Simulation summary

gaseous TiCl3(hfac)⁻ (doublet, anion of: trichloro(hexafluoroacetylacetonato)titanium) was studied in ωB97X-D3(BJ), where its net Hirshfeld charge on the Ti atom equals 0.33 e, its lowest Hirshfeld (stockholder) charge at any one chlorine centre equals -0.35 e, its maximum Hirshfeld partial charge among the Cl atoms equals -0.31 e, its net Hirshfeld charge on the coordinated hfac equals -0.36 e, its Hirshfeld N_α − N_β for the Ti atom equals 0.91 and its lowest Hirshfeld spin population among the chlorine atoms equals 0.01.